Relaxed structures from a DFT study of Ge on Ga's site at the Ga core of the 90° Shockley partial in GaAs (F-43m)

They can include metastable forms and reference structures, such as a clean host or a free molecule. Learned potentials proposed many of the starting structures, and made any amorphous part.

The defect in the dipole's cell (As288Ga287Ge, charge -1), relaxed in r2SCAN:
576
Lattice="19.6274 -19.6999 0.0151 21.968 19.6999 -0.0305 0 0 16.0337" pbc="T T T"
As 20.436 -16.824 0.037
Ga 22.714 -15.986 0.037
As 15.677 -13.533 0.025
As 22.622 -13.532 0.017
Ga 17.994 -12.71 0.024
Ga 24.904 -12.677 0.005
As 10.978 -10.255 0.029
As 17.965 -10.249 0.015
Ga 13.309 -9.42 0.005
Ga 20.282 -9.432 0.009
As 20.318 -6.974 0.005
Ga 29.509 -6.192 -0.003
Ga 8.592 -6.122 0.023
Ga 15.698 -6.14 0.003
As 36.229 -3.784 -0.009
As 8.502 -3.658 0.027
Ga 3.816 -2.871 0.037
Ga 18.185 -2.866 -0.003
As 18.523 -0.421 -0.004
As 38.25 -0.434 -0.003
As 35.449 2.821 0.021
As 7.628 2.891 0.005
As 21.14 2.874 -0.011
Ga 30.602 3.6 0.043
Ga 37.755 3.706 0.012
Ga 16.645 3.759 -0.007
As 30.603 6.094 0.013
As 16.71 6.193 -0.005
As 23.583 6.162 -0.009
Ga 19.006 7 -0.008
Ga 25.917 6.969 -0.006
Ga 32.938 6.951 0.004
As 19.021 9.446 -0.001
As 25.947 9.434 -0.002
Ga 14.433 10.217 0.008
Ga 21.322 10.265 -0.004
Ga 28.274 10.254 0.006
As 14.405 12.65 0.04
As 21.284 12.717 0.001
As 28.245 12.722 -0.001
Ga 16.689 13.479 -0.011
Ga 23.586 13.539 -0.001
As 23.483 15.994 0.002
Ga 18.853 16.801 -0.002
As 3.503 -0.414 0.103
Ga 1.164 0.422 0.07
Ga 7.909 0.422 0.073
Ga 31.883 -3.012 0.153
Ga 13.893 0.619 0.265
As 32.445 -0.624 0.626
Ga 11.651 0.619 1.298
As 34.696 -0.606 1.784
Ga 12.174 -6.054 1.948
As 12.238 -3.568 1.856
As 28.751 -0.47 1.889
Ga 24.316 0.423 1.921
As 10.971 2.933 1.899
Ga 8.702 7.018 1.947
As 16.981 -16.82 2.039
Ga 19.279 -15.987 2.04
As 19.166 -13.533 2.025
As 26.045 -13.501 1.995
Ga 14.464 -12.751 2.028
Ga 21.467 -12.712 2.019
As 14.461 -10.264 2.018
As 21.434 -10.258 2.01
As 28.305 -10.255 1.982
Ga 30.616 -9.502 1.99
Ga 9.814 -9.393 2.034
Ga 16.793 -9.435 2.02
Ga 23.737 -9.433 2.004
As 30.604 -7.08 1.989
As 16.834 -6.965 2.021
As 23.765 -6.982 1.998
As 9.825 -6.897 2.023
Ga 19.17 -6.152 2.01
Ga 26.071 -6.171 1.987
As 5.028 -3.676 2.045
As 19.297 -3.691 2.012
As 26.16 -3.716 1.976
Ga 35.104 -3.022 2.01
Ga 21.635 -2.858 1.991
Ga 28.468 -2.927 1.976
Ga 14.683 -2.807 1.979
As 21.958 -0.41 1.978
Ga 17.497 0.418 2.027
Ga 39.279 0.424 2.018
As 4.236 2.873 2.019
As 17.716 2.875 1.998
As 24.636 2.87 1.976
Ga 34.15 3.558 2.014
Ga 20.022 3.705 1.997
Ga 27.017 3.656 1.98
Ga 6.482 3.763 1.986
Ga 13.215 3.828 1.967
As 27.09 6.131 1.991
As 34.097 6.067 2.003
As 13.273 6.243 1.995
As 20.127 6.16 1.999
Ga 29.439 6.937 2.024
Ga 15.579 6.994 2.001
Ga 22.439 6.986 1.999
As 15.581 9.426 2.011
As 22.472 9.444 2.003
As 29.461 9.428 2.009
Ga 17.87 10.254 2.006
Ga 24.788 10.265 2.003
As 17.826 12.699 2.011
As 24.761 12.727 2.006
Ga 20.113 13.528 2.005
Ga 27.078 13.561 2.011
As 20.003 15.979 2.006
Ga 22.283 16.815 2.002
As 21.977 19.274 2.012
Ga 32.893 -6.302 2.086
Ga 7.344 -2.799 2.079
As 15.207 -0.397 2.058
Ga 4.666 0.429 2.097
As 31.701 2.76 2.098
As 32.855 -3.88 2.179
As 7.044 -0.341 2.216
Ga 31.021 0.367 2.326
As 11.752 -0.361 3.626
Ga 11.186 -2.75 3.916
Ga 27.653 0.379 3.889
Ga 9.857 3.807 3.929
As 9.848 6.234 3.938
As 20.434 -16.827 4.042
Ga 22.72 -15.994 4.038
As 15.668 -13.548 4.029
As 22.613 -13.544 4.023
Ga 17.988 -12.723 4.026
Ga 24.901 -12.719 4.014
As 10.977 -10.264 4.032
As 17.964 -10.262 4.019
As 24.86 -10.276 4.007
Ga 27.155 -9.475 3.991
Ga 13.299 -9.392 4.013
Ga 20.281 -9.441 4.014
As 20.319 -6.984 4.008
As 27.151 -7.045 3.992
As 13.319 -6.899 3.988
Ga 29.462 -6.33 3.991
Ga 22.633 -6.158 4
Ga 15.675 -6.11 4.023
Ga 8.67 -6.008 4.036
As 29.45 -3.92 3.966
As 22.748 -3.702 3.99
As 15.772 -3.642 4.03
As 8.7 -3.497 4.042
Ga 3.78 -2.881 4.035
Ga 25.063 -2.878 3.977
Ga 18.156 -2.847 4.014
As 3.446 -0.424 4.038
As 25.339 -0.426 3.958
As 38.077 -0.43 3.959
Ga 1.119 0.416 4.032
Ga 14.051 0.402 4.042
Ga 20.864 0.421 4.016
Ga 35.676 0.395 3.976
As 28.149 2.814 4.006
As 35.407 2.848 4.011
As 14.287 2.875 3.953
As 21.154 2.873 3.996
As 7.576 2.995 4.001
Ga 16.584 3.692 3.996
Ga 23.492 3.698 3.987
Ga 37.74 3.689 4.001
As 16.682 6.146 4.005
As 23.598 6.161 3.996
Ga 32.938 6.937 4.014
Ga 12.139 7.023 3.996
Ga 18.982 6.973 4.003
Ga 25.932 6.978 3.995
As 12.129 9.445 3.997
As 19.006 9.426 4.009
As 25.971 9.45 4.001
Ga 14.44 10.202 4.023
Ga 21.307 10.255 4.007
Ga 28.302 10.291 4.01
As 21.266 12.709 4.011
As 28.307 12.778 4.006
Ga 16.677 13.506 4.022
Ga 23.568 13.53 4.007
As 23.454 15.985 4.007
Ga 18.834 16.818 4.004
As 36.21 -3.747 4.054
As 18.514 -0.404 4.071
Ga 30.57 3.609 4.096
As 30.591 6.097 4.053
As 14.416 12.624 4.057
Ga 31.672 -3.05 4.171
Ga 8.079 0.609 4.308
As 31.139 -0.646 4.59
Ga 10.318 0.607 5.327
As 28.867 -0.641 5.74
As 10.948 2.927 5.906
As 16.946 -16.829 6.044
Ga 19.253 -16.003 6.04
As 19.151 -13.545 6.034
As 26.042 -13.506 6.029
Ga 14.498 -12.711 6.034
Ga 21.455 -12.725 6.027
As 21.421 -10.27 6.021
As 28.303 -10.263 5.994
As 14.478 -10.238 6.014
Ga 23.724 -9.45 6.011
Ga 30.606 -9.481 6.015
Ga 9.816 -9.402 6.038
Ga 16.807 -9.427 6.021
As 30.592 -7.061 6.019
As 16.847 -6.965 6.012
As 23.744 -7.001 6.007
As 9.826 -6.905 6.037
Ga 19.18 -6.152 6.012
Ga 26.049 -6.206 5.998
Ga 12.171 -6.055 6.012
As 26.107 -3.761 5.988
As 5.002 -3.705 6.026
As 19.309 -3.697 6.004
As 12.227 -3.565 6.006
Ga 28.409 -3.039 5.955
Ga 21.647 -2.866 6
Ga 35.034 -2.898 6.044
Ga 7.303 -2.817 6.024
As 21.976 -0.419 6.009
As 34.714 -0.447 6.019
Ga 24.301 0.428 5.988
Ga 39.213 0.409 5.997
As 4.231 2.877 6.027
As 17.695 2.869 6.006
As 24.622 2.875 5.998
Ga 13.238 3.725 5.966
Ga 20.016 3.691 5.998
Ga 26.987 3.683 5.99
Ga 6.49 3.758 6.022
As 27.081 6.149 6.007
As 34.147 6.143 6.019
As 13.26 6.17 5.985
As 20.123 6.151 6.004
Ga 8.706 7.005 5.957
Ga 15.559 6.972 6.01
Ga 22.438 6.975 6
Ga 29.427 6.961 6.041
As 15.573 9.411 6.029
As 22.469 9.433 6.006
As 29.457 9.443 6.022
Ga 17.862 10.248 6.013
Ga 24.785 10.251 6.005
As 17.821 12.695 6.023
As 24.751 12.711 6.006
Ga 20.105 13.539 6.012
Ga 27.065 13.539 6.003
As 19.994 15.994 6.013
Ga 22.276 16.826 6.009
As 21.962 19.284 6.001
Ga 32.887 -6.28 6.063
As 32.834 -3.864 6.121
Ga 14.637 -2.779 6.056
As 6.754 -0.405 6.117
Ga 4.476 0.416 6.068
Ga 17.321 0.425 6.067
As 31.885 2.837 6.097
Ga 34.224 3.672 6.052
As 14.925 -0.329 6.192
Ga 32.384 0.426 6.349
As 10.21 -0.39 7.634
Ga 10.819 -2.781 7.916
As 25.494 -0.428 7.929
Ga 27.9 0.392 7.871
Ga 9.878 3.787 7.919
As 20.421 -16.829 8.045
Ga 22.703 -15.996 8.031
As 15.669 -13.542 8.042
As 22.612 -13.543 8.032
Ga 17.985 -12.716 8.04
Ga 24.895 -12.698 8.023
As 10.979 -10.262 8.046
As 17.961 -10.253 8.031
As 24.863 -10.258 8.019
Ga 27.162 -9.458 7.998
Ga 13.309 -9.422 8.023
Ga 20.278 -9.435 8.025
As 20.316 -6.977 8.021
As 27.165 -7.024 8.005
As 13.351 -6.944 7.995
Ga 22.634 -6.155 8.014
Ga 29.464 -6.247 8.018
Ga 8.594 -6.122 8.042
Ga 15.699 -6.141 8.019
As 29.479 -3.823 7.994
As 8.506 -3.658 8.042
As 15.828 -3.684 8.01
As 22.755 -3.696 8.009
As 36.185 -3.735 8.042
Ga 3.81 -2.87 8.04
Ga 18.188 -2.866 8.014
Ga 25.078 -2.868 7.997
As 18.524 -0.421 8.014
As 38.159 -0.43 8.025
Ga 20.85 0.421 7.997
As 28.19 2.84 7.968
As 35.425 2.808 8.04
As 7.639 2.883 8
As 21.142 2.871 8.006
As 14.363 3.006 8.003
Ga 23.479 3.701 8.002
Ga 37.726 3.692 8.03
Ga 16.647 3.76 8.011
As 30.602 6.095 8.039
As 9.844 6.214 7.956
As 16.711 6.194 8.015
As 23.585 6.159 8.009
Ga 32.942 6.94 8.032
Ga 12.143 6.994 7.984
Ga 19.006 7.002 8.009
Ga 25.919 6.967 8.013
As 12.133 9.42 7.993
As 19.021 9.448 8.015
As 25.949 9.431 8.015
Ga 14.428 10.228 8.03
Ga 21.32 10.269 8.009
Ga 28.275 10.252 8.028
As 21.278 12.722 8.012
As 28.247 12.721 8.016
Ga 16.662 13.523 8.019
Ga 23.58 13.542 8.01
As 23.476 15.997 8.008
Ga 18.819 16.817 8.016
Ga 31.742 -2.999 8.12
As 3.463 -0.417 8.107
Ga 35.796 0.329 8.097
Ga 1.114 0.414 8.057
Ga 7.936 0.413 8.078
Ga 30.599 3.602 8.077
As 14.391 12.661 8.065
Ga 13.898 0.625 8.282
As 32.224 -0.686 8.442
Ga 11.651 0.624 9.301
As 12.242 -3.571 9.87
Ga 24.328 0.417 9.943
As 10.976 2.939 9.902
Ga 19.265 -15.991 10.049
As 19.162 -13.536 10.04
As 26.05 -13.521 10.017
Ga 14.463 -12.754 10.049
Ga 21.461 -12.714 10.031
As 14.462 -10.266 10.034
As 21.43 -10.26 10.027
As 28.305 -10.256 9.999
Ga 30.617 -9.495 10.009
Ga 16.794 -9.435 10.037
Ga 23.732 -9.437 10.023
As 30.607 -7.074 10.008
As 16.835 -6.965 10.038
As 23.758 -6.987 10.019
As 9.829 -6.903 10.038
Ga 19.172 -6.152 10.028
Ga 26.062 -6.178 10.009
Ga 12.177 -6.057 9.966
As 19.3 -3.692 10.03
As 26.15 -3.726 10.006
Ga 21.639 -2.858 10.012
Ga 28.456 -2.935 9.999
Ga 14.686 -2.813 9.995
As 28.749 -0.483 9.956
As 21.964 -0.411 9.997
Ga 17.494 0.416 10.046
Ga 39.284 0.414 10.017
As 4.222 2.882 10.029
As 17.716 2.872 10.015
As 24.64 2.866 9.995
Ga 6.479 3.736 9.966
Ga 20.023 3.703 10.013
Ga 27.021 3.653 10.001
Ga 13.22 3.833 9.979
As 27.092 6.129 10.01
As 34.103 6.052 10.03
As 13.273 6.247 10.01
As 20.128 6.159 10.013
Ga 8.703 7.017 9.956
Ga 15.578 7 10.018
Ga 22.44 6.988 10.013
As 15.579 9.432 10.029
As 22.473 9.447 10.015
As 29.463 9.424 10.031
Ga 17.867 10.261 10.018
Ga 24.789 10.27 10.017
As 17.823 12.706 10.018
As 24.762 12.734 10.017
Ga 20.11 13.533 10.016
Ga 27.081 13.566 10.022
As 20.001 15.98 10.01
Ga 22.278 16.814 10.008
As 21.977 19.271 10.014
As 16.97 -16.827 10.053
Ga 9.817 -9.4 10.052
Ga 32.883 -6.23 10.097
As 32.853 -3.809 10.143
As 5.03 -3.665 10.054
Ga 7.359 -2.818 10.102
Ga 35.09 -2.838 10.056
As 34.643 -0.451 10.085
As 15.201 -0.401 10.077
Ga 4.617 0.443 10.105
As 31.725 2.729 10.107
Ga 34.175 3.533 10.058
Ga 29.443 6.93 10.05
As 7.026 -0.338 10.234
Ga 31.064 0.32 10.287
As 11.737 -0.369 11.635
Ga 11.195 -2.765 11.933
Ga 27.645 0.384 11.923
Ga 35.947 0.379 11.923
Ga 9.875 3.81 11.924
Ga 22.71 -15.981 12.05
As 15.684 -13.537 12.048
As 22.611 -13.535 12.038
Ga 17.997 -12.712 12.043
Ga 24.902 -12.721 12.026
As 17.969 -10.254 12.037
As 24.864 -10.276 12.023
Ga 27.159 -9.472 12.007
Ga 13.3 -9.395 12.029
Ga 20.285 -9.437 12.032
As 20.321 -6.981 12.027
As 27.158 -7.042 12.011
As 13.321 -6.902 12.005
Ga 29.467 -6.316 12.007
Ga 22.634 -6.154 12.021
Ga 15.677 -6.112 12.04
As 29.47 -3.907 11.988
As 22.751 -3.7 12.015
As 36.235 -3.742 12.03
As 15.775 -3.645 12.046
Ga 3.782 -2.883 12.047
Ga 25.068 -2.879 12.007
Ga 18.157 -2.848 12.031
As 3.439 -0.426 12.049
As 25.337 -0.428 11.989
Ga 1.119 0.422 12.035
Ga 20.862 0.422 12.03
As 28.155 2.813 12.025
As 14.285 2.874 11.966
As 21.154 2.874 12.013
As 7.576 3.002 12.029
Ga 16.586 3.692 12.013
Ga 23.491 3.7 12.002
Ga 37.75 3.703 12.025
As 16.681 6.145 12.019
As 9.843 6.236 11.955
As 23.597 6.164 12.01
Ga 32.943 6.932 12.03
Ga 12.14 7.024 12.013
Ga 18.983 6.972 12.016
Ga 25.931 6.981 12.01
As 12.129 9.448 12.016
As 19.008 9.423 12.017
As 25.97 9.454 12.016
Ga 14.436 10.223 12.036
Ga 21.309 10.255 12.02
Ga 28.301 10.292 12.026
As 21.27 12.709 12.02
As 28.304 12.781 12.021
Ga 16.686 13.518 12.029
Ga 23.57 13.531 12.02
As 23.456 15.986 12.017
Ga 18.867 16.816 12.026
As 20.429 -16.823 12.054
As 10.979 -10.268 12.05
Ga 8.672 -6.026 12.051
As 8.711 -3.509 12.058
As 18.512 -0.405 12.087
As 38.275 -0.428 12.058
Ga 14.047 0.405 12.061
As 35.454 2.829 12.054
Ga 30.593 3.569 12.104
As 30.602 6.072 12.074
As 14.416 12.651 12.058
Ga 31.7 -3.036 12.162
Ge 8.094 0.617 12.306
As 31.231 -0.635 12.642
Ga 10.418 0.609 13.399
As 28.91 -0.604 13.757
As 10.932 2.949 13.924
As 26.046 -13.504 14.042
Ga 14.505 -12.706 14.047
Ga 21.464 -12.714 14.048
As 21.43 -10.26 14.039
As 28.31 -10.254 14.011
As 14.481 -10.235 14.032
Ga 30.613 -9.469 14.034
Ga 16.81 -9.424 14.039
Ga 23.732 -9.438 14.026
As 16.848 -6.964 14.03
As 23.757 -6.99 14.024
As 30.608 -7.043 14.034
Ga 19.181 -6.151 14.03
Ga 26.064 -6.192 14.016
Ga 12.173 -6.062 14.029
As 5.005 -3.693 14.044
As 19.307 -3.697 14.023
As 26.141 -3.748 14.012
As 12.231 -3.57 14.023
Ga 28.445 -2.995 13.968
Ga 21.643 -2.865 14.019
Ga 35.101 -2.916 14.026
Ga 7.319 -2.83 14.027
As 34.887 -0.454 13.951
As 21.966 -0.417 14.025
Ga 24.283 0.435 14
Ga 39.362 0.43 14.042
As 4.218 2.893 14.044
As 17.695 2.869 14.022
As 24.621 2.88 14.013
Ga 13.247 3.719 13.983
Ga 20.016 3.693 14.014
Ga 26.987 3.691 13.999
As 34.154 6.149 14.039
As 13.256 6.166 14.002
As 20.123 6.153 14.019
As 27.079 6.155 14.021
Ga 8.709 7.011 13.98
Ga 15.557 6.971 14.023
Ga 22.438 6.978 14.015
Ga 29.429 6.956 14.048
As 15.572 9.411 14.036
As 22.47 9.437 14.021
As 29.457 9.44 14.035
Ga 17.867 10.236 14.022
Ga 24.787 10.256 14.021
As 17.836 12.679 14.021
As 24.754 12.718 14.022
Ga 20.119 13.527 14.03
Ga 27.07 13.546 14.021
As 20.02 15.978 14.03
Ga 22.298 16.82 14.033
As 16.973 -16.823 14.068
Ga 19.27 -15.99 14.064
As 19.162 -13.534 14.052
Ga 9.816 -9.404 14.052
As 9.827 -6.908 14.055
Ga 32.906 -6.263 14.079
As 32.879 -3.835 14.125
Ga 14.643 -2.781 14.072
As 6.755 -0.385 14.099
Ga 4.455 0.441 14.07
Ga 17.321 0.425 14.083
As 31.928 2.803 14.128
Ga 34.258 3.681 14.052
Ga 6.479 3.758 14.073
As 22.059 19.285 14.05
As 14.923 -0.33 14.208
Ga 32.624 0.413 14.353
As 10.184 -0.399 15.66
Ga 10.819 -2.797 15.929
As 25.473 -0.421 15.938
Ga 27.871 0.404 15.854
As 24.879 -10.236 16.03
Ga 27.183 -9.431 16.015
As 27.203 -6.987 16.02
As 13.35 -6.944 16.013
Ga 22.636 -6.152 16.029
As 15.825 -3.683 16.029
As 22.757 -3.694 16.024
As 29.565 -3.74 16.013
Ga 25.078 -2.862 16.005
Ga 20.846 0.425 16.012
Ga 35.938 0.375 15.953
As 28.187 2.846 15.978
As 14.36 3.001 16.023
Ga 23.477 3.705 16.016
Ga 9.869 3.788 15.96
As 9.842 6.215 15.978
Ga 12.143 6.991 16.005
As 12.135 9.417 16.008
